Calculated properties

| crystal | symmetry | case | theory | result |
|---|---|---|---|---|
| InF3 | R-3c | (11-26) surface | r²SCAN | surface formation energy 0.81 J/m² |
| Rh₃Cr₂ | I4/mmm | - | r²SCAN | largest atomic magnetic moment 2.74 Bohr magnetons; saturation magnetic polarisation Js 0.00 T; modulus of the electron spin polarization P(EF) 0.00 %; energy of the lowest non-ferromagnetic order relative to the ferromagnetic state -235 meV per magnetic atom |